CuLaBaBO5 [P4bm] by DFT-PBE => N(E) within ~0.4 eV of EF 0.097 states/eV per atom